H-covered AlN(0001)-2×2 with N adatoms, reaction Ga(CH3)3(g) + H* → Ga(CH3)2* + CH4(g) (exchange with a surface group; the molecule's C atom bonds to the surface group's H atom, and the rest of the molecule stays on the surface) at a surface N adatom, 1.00 nm² cell | rev-vdW-DF2//r2SCAN+rVV10 (remark: not checked against measurements) | adsorption energy before reaction (negative if bound): -0.89 eV | reaction energy (from the separated reactants to the separated products): -0.89 eV | reaction energy (from the separated reactants to the adsorbed products, before desorption): -1.10 eV | desorption energy of the gaseous product: 0.22 eV
α-cristobalite SiO2(101) with 4.9 single silanols per nm², reaction O-Zr(C5H5)(NMe2)2* + NH2 → O-Zr(C5H5)(NMe2)(NMeCH2)* + NH3 (hydrogen abstraction by a radical; following O-H* + ZrCp(NMe2)3 → O-Zr(C5H5)(NMe2)2* + HNMe2; the grafted Zr is bonded to one O of the surface), 1.63 nm² cell | RPBE//r2SCAN+rVV10 (remark: not checked against measurements; no other adsorption site was searched) | adsorption energy before reaction (negative if bound): -0.07 eV
4H-SiC(0001) with bilayer-height steps and H termination away from the reaction site, reaction SiCl3CH3(g) → SiCl2CH3* + Cl* (dissociative adsorption; SiCl2CH3 goes to the C atom and Cl to the Si atom) at an atom of a step's edge and the lower terrace's nearest (bare C and bare Si), periodic surface cell, 2.62 nm² | rev-vdW-DF2//r2SCAN+rVV10 (remark: not checked against measurements) | adsorption energy before reaction (negative if bound): -0.59 eV | reaction energy (from the separated reactants to the product): -2.28 eV
Si(111) with one H on each top Si atom, etch step H2O2(g) → OH (on its neighbour Si) + OH (on the site's own Si), with the surface's Si-Si (the named bond) parted, which frees SiF3(OH) (the first reaction of H2O2 near the Si-Si back bond of (*Si)SiF3; once the site has reacted with 2 HF), 1.15 nm^2 surface supercell | HSE06-D3(BJ)//r2SCAN+rVV10 with a CCSD(T) cluster correction (remark: not checked against measurements) | adsorption energy before reaction (negative if bound): -0.26 eV | reaction energy (from the separated reactants to the product): -5.79 eV
otherwise H-covered Si(110), reaction AsH3(g) → AsH2* + H* (dissociative adsorption) at two bonded surface atoms (bare Ge and bare Ge), 1.25 nm² cell | HSE06-D3(BJ)//r2SCAN+rVV10 (remark: not checked against measurements) | adsorption energy before reaction (negative if bound): -0.86 eV | reaction energy (from the separated reactants to the product): -2.03 eV
chlorine-terminated Ge(001)-2×1 surface, reaction SiCl2(g) + Cl* → SiCl3* (insertion in a surface bond) at a surface Ge atom, periodic surface cell, 2.56 nm² | rev-vdW-DF2//r2SCAN+rVV10 (remark: not checked against measurements) | adsorption energy before reaction (negative if bound): -0.25 eV | reaction energy (from the separated reactants to the product): -1.81 eV
beta-Si3N4 (0001) surface, 6.0 NH2/nm² + 6.0 NH/nm², reaction N-SiH2I* + NH3 → N-SiH2(NH2)* + HI (co-reactant's ligand exchange; following N-H* + SiH2I2 → N-SiH2I* + HI; the grafted Si is bonded to one NH of the surface), periodic surface cell, 1.50 nm² | ωB97M-V//r2SCAN+rVV10 (remark: not checked against measurements) | adsorption energy before reaction (negative if bound): -0.32 eV | reaction energy (from the separated reactants to the separated products): 0.45 eV | reaction energy (from the separated reactants to the adsorbed products, before desorption): -0.53 eV | desorption energy of the gaseous product: 0.98 eV